Calculated properties

## InGaZnO4 (P2/m), Sn on Ga's site next to interstitial H, with its cations ordered, net spin 1 μB at charge +1 and 0 μB at charge 0, in a metastable form at charge 0
HSE06 results
remark: one charge is never the lowest (negative U); the pair isn't bound at some charges; one vibration describes it poorly; such barriers missed their lab check, and real ones can be far lower
ΔE_b for electron capture, q = +1 (classical, from potential energy curves along the configuration coordinate): 0.28 eV
ΔE_b for hole capture, q = 0 (classical, from potential energy curves along the configuration coordinate): 0.51 eV